Simulation summary

formula & case & theory & remark & In 1s binding energy shift in the initial-state approximation, relative to the In mean in the pristine film [eV] & initial-state In 1s core-level binding energy shift relative to the same atom in the defect-free structure [eV] \\
\hline
InGaZnO4 (amorphous, quench rate = 3 K/ps) & In atom (with a share of the trapped electrons; neighbours O at 2.15, 2.17, 2.17, 2.21 and 2.38 Å; nearest metal Ga at 2.53 Å; 4.04 Å from the defect) at interstitial H (charge -1; as a hydroxyl; nearest metals Ga at 2.4 Å, Ga at 2.4 Å, Zn at 2.5 Å, In at 3.1 Å and In at 3.2 Å) & r2SCAN & not checked against measurements; a learned potential made the glass; metals trap two of the electrons, and in HSE06 such forms are almost never as stable as charge +1; includes a lasting rearrangement of the glass; without the cell's charged background, about 0.2 eV higher per unit of positive charge; with the core hole its sign may differ & -0.19 & -0.28 \\